First-principles data

formula	symmetry	system	theory	remark	result
free pair of neutral hafnium and platinum atoms	-	lowest-lying state found, taken as positive with the positive pole at Pt	scalar-relativistic r2SCAN	-	dipole moment at a separation of 1.6 Å -0.48 D; dipole moment at a separation of 1.8 Å -1.17 D; dipole moment at a separation of 2 Å -1.89 D
CO on P's site in free-standing monolayer phosphorene	-	-	rev-vdW-DF2	not checked against measurements	formation energy when neutral (from graphite, O2 gas and black P) -0.56 eV; formation energy when neutral (with P from the monolayer itself and the rest from the elements) -0.46 eV
Y-doped tetragonal (P42/nmc) ZrO2 with Y on 6.25% of cation sites and compensating vacancies on 1.56% of O sites	-	coherent with the (111) plane of the polar phase at -3% biaxial strain, in its own most stable orientation, one SQS supercell (Zr30Y2O63)	r2SCAN+rVV10	the tetragonal cell is distorted, and is tetragonal only on average	volume per cation site 33.58 Å³; average in-plane stress (positive = tensile, negative = compressive) -4.4 GPa
a-InGaZnO4 (cooled at 3 K/ps) with interstitial O	-	at a site where it rests at charge 0 as a peroxide ion, with O bonded to Ga at 2.04 Å, Zn at 2.13 Å, In at 2.27 Å, and O bonded to In at 2.16 Å, In at 2.20 Å	HSE06 hybrid DFT	a learned potential made the glass; not checked against measurements, and a related check on crystals missed; a single hole may be bound too weakly; one site in one model; includes a lasting rearrangement of the glass	effective correlation energy U -1.17 eV
polar orthorhombic HfO2 (space group 29) with cation-site Tm at 12.5% and compensating O vacancies on 3.12% of the O sublattice	-	zero pressure, one Hf28Tm4O62 SQS	HSE06 hybrid DFT	not checked against measurements	Hill-averaged bulk modulus 205 GPa; Hill shear modulus, G_H 94 GPa
AlH3(N(CH3)3) on the Al-terminated Al3Ti(110) surface	-	-	r2SCAN+rVV10//rev-vdW-DF2	the same calculation in rev-vdW-DF2 missed its lab check on binding energies	G_ads (harmonic), 10 Pa, 200 °C -0.33 eV; G_ads (harmonic), 10 Pa, 300 °C -0.05 eV; G_ads (harmonic), 10 Pa, 400 °C 0.22 eV
β-gallia	C2/m, monoclinic	nearest-neighbor C_O–N_O pair, charge 0, spin 1/2, on the O site with 3 Ga at a mean 1.87 Å and the O site with 3 Ga at a mean 1.87 Å, about Cs symmetry, nucleus: Ga with 3 O at 1.83 to 1.86 Å and 1 C at 2.05 Å, 2.05 Å from the atom with the most spin, mean of 2 alike	r2SCAN on HSE06 geometries	this charge is never the stable one	nuclear quadrupole coupling constant (NQCC) of gallium-69 -22.4 MHz; local spin population from Voronoi analysis 0.073 electrons
free pair of neutral silver and lanthanum atoms	-	lowest electronic state found, classical scattering, repulsive part of the potential, vs. center-of-mass energy	scalar-relativistic LDA	not checked against measurements	diffusion cross section at 100 eV 5.21 Å²; diffusion cross section at 300 eV 3.46 Å²; diffusion cross section at 1000 eV 2.02 Å²; diffusion cross section at 3000 eV 1.10 Å²
otherwise hydrogen-covered silicon (001)-(2×1) surface with SB steps in the rebonded configuration	-	reaction CH3* + H* → CH4(g) (recombinative desorption) at two neighbouring rebonded atoms at a step's foot (Si-CH3 and Si-H), slab model with a 4.73 nm² lateral cell	r2SCAN+rVV10	not checked against measurements; a state with two lone dangling bonds may have a lower, spin-polarized form	reaction energy with products at infinite separation 2.10 eV; ΔE_r to the adsorbed product state, prior to desorption 1.97 eV; E_des of the gaseous product 0.13 eV
gas-phase reaction AsH2I → AsH2 + I	-	-	r2SCAN-D4//PBE0-D3(BJ)	-	bond strength as the dissociation enthalpy at T = 298 K 197.9 kJ/mol
orthorhombic Pca2_1 ZrO2 with La and Ga on 3.12% and 3.12% of the cation sites and compensating V_O on 1.56% of the O sites	-	zero stress, single Zr30LaGaO63 SQS, homogeneous polarization switching via Pbcm, O ions crossing the cation planes	r2SCAN meta-GGA	the same calculation in r2SCAN+rVV10 missed its lab check; real films switch at far lower fields	homogeneous-switching coercive field from the path's steepest slope, forward 14.5 MV/cm; E_c (intrinsic, max. path slope, backward) 13.9 MV/cm
reaction Cu(hfac)* + O* → Cu(CF3C(O)CC(CF3)O)* + OH* on Cu(111)	-	hfac: hexafluoroacetylacetonate	harmonic transition-state theory on optB88-vdW//rev-vdW-DF2	the same calculation in rev-vdW-DF2 missed its lab check on barriers	log10 of the forward reaction rate per site in s⁻¹ at unit coverages and 200 °C -3.6; log10 of the forward reaction rate per site in s⁻¹ at unit coverages and 300 °C -0.7; log10 of the forward reaction rate per site in s⁻¹ at unit coverages and 400 °C 1.3; log10 of the reverse rate coefficient in s⁻¹ per surface site at 300 °C, for unit coverages of the reacting species 1.5
an As dangling bond (backed by one Al, one Ga and one In) with added OH near the interface of Al2O3 on As-terminated In0.5Ga0.5As(001)	-	0.8 Å into the In0.5Ga0.5As from interface 2, the lower As-terminated (001) face of In0.5Ga0.5As against Al2O3	TASK	one site in one model; shallow levels aren't counted; a lower structure may be missing; the passivant doesn't stay bonded at the defect; the defect moves or rebonds away from this site	equilibrium trap charge state with the Fermi level at E_v of In0.5Ga0.5As -1 e; stable charge state at the CBM of In0.5Ga0.5As -2 e
amorphous Al2O3 with 7.2 OH per nm²	-	SnCl4 adsorbed, 1.11 nm² cell, gas at 10 Pa	transition-state theory on HSE06-D3(BJ)//r2SCAN+rVV10	not checked against measurements; one patch of a glass that a learned potential made; the slab has a lower form	log₁₀ of the equilibrium fractional surface coverage of the undissociated molecule at 250 °C, reactions excluded 0.0
R3m InGaZnO4 with Sc substituted for 6.25% of the In atoms (7.7×10²⁰ cm⁻³)	-	crystal with Ga and Zn in separate layers, periodic array of neutral dopants, at the undoped r2SCAN lattice, site symmetry 3m	r2SCAN meta-GGA	not checked against measurements	average Sc nearest-neighbor distance 2.149 angstrom; smallest interatomic separation between Sc and its nearest neighbors (NN) 2.142 angstrom; longest bond distance from Sc to its first coordination shell 2.156 angstrom; displacement Δr of Sc relative to the host lattice site 0.02 angstrom; average nearest-neighbor distance of the replaced atom in the undoped crystal 2.188 angstrom
gaseous Ru(SiH3)2(CO)3	-	-	ωB97X-D3(BJ)	-	dipole moment 2.41 D
Hf_Rh defect 3.7 Å below the Rh(100) surface	-	-	r2SCAN+rVV10 on rescaled rev-vdW-DF2 geometries	the same calculation in rev-vdW-DF2 missed its lab check on pure metals	Hf-for-Rh substitution energy vs. solid hafnium and rhodium -2.42 eV
gaseous Bi(SiH3)Cl2	-	-	PBE0-D3(BJ)	-	dipole moment 3.65 D; orbital energy of the HOMO -7.36 eV; calculated energy difference between the LUMO and the HOMO 5.09 eV; zero-point energy (ZPE) 69.2 kJ/mol; standard molar entropy at 298 K 383 J/(mol K); harmonic ν̃ of the most intense IR band 824 1/cm
splitting of W(OH)F4* into WF4* and OH* on the tetragonal WSi2(112) surface with silicon as the outermost layer	-	-	harmonic transition-state theory on r2SCAN+rVV10//rev-vdW-DF2	the same calculation in rev-vdW-DF2 missed its lab check on barriers	log₁₀ of the forward rate constant k_f (s⁻¹) at 200 °C 10.4; log₁₀ of the forward rate constant k_f (s⁻¹) at 300 °C 11.0; log₁₀ of the forward rate constant k_f (s⁻¹) at 400 °C 11.3; log10 of the reverse rate coefficient in s⁻¹ per surface site at 300 °C, for unit coverages of the reacting species 8.7
wurtzite aluminium nitride	-	Ge_N, total magnetic moment 1 μB for q = 0 and 0 μB for q = -1	HSE06 hybrid DFT	from an extrapolated curve; such barriers missed their lab check, and real ones can be far lower	classical thermal barrier for hole capture from the 1D configuration-coordinate model, starting charge state -1 1.94 eV
amorphous oxide of Ga and Zn in the atomic ratio 5:1	-	O atom (bonded to 2 Ga and 1 Zn; 2.91 Å from the defect) at an O vacancy holding one H (charge -1; as H on metal; the missing O was bonded to 2 Ga and 2 Zn; nearest metals Ga at 1.4 Å, Ga at 1.7 Å, Ga at 2.1 Å, Ga at 3.0 Å and Ga at 3.6 Å)	r2SCAN meta-GGA	such values missed their lab check; a learned potential made the glass; metals trap two of the electrons, and in HSE06 such forms are almost never as stable as charge +1	C_Q (e²qQ/h) of ¹⁷O 4.12 MHz; quadrupolar asymmetry parameter η_Q 0.49
reactant complex of the gas-phase abstraction Cu(acac)2 + CH3 → Cu(CH3C(O)CHC(CH2)O)(acac) + CH4	-	triplet; acac: acetylacetonate	PBE0-D3(BJ)//ωB97X-D3(BJ)	not checked against measurements	ΔH(298 K) relative to separated reactants -16.1 kJ/mol
polar orthorhombic Hf0.5Zr0.5O2 (space group Pca2_1) with 3.12% of the cations replaced by La and 1.56% of the anions replaced by F	-	zero pressure, one Zr16Hf15LaO63F SQS	r2SCAN meta-GGA	not checked against measurements	a 5.285 angstrom; b-axis length 5.074 angstrom; c 5.104 angstrom
gas-phase reaction cyclo[C(CHCH2)CHCHCHCHCH] → cyclo[C(CCH2)CHCHCHCHCH] + H	-	-	CCSD(T)//PBE0-D3(BJ)	-	reaction enthalpy Δ_rH at T = 298 K 431.9 kJ/mol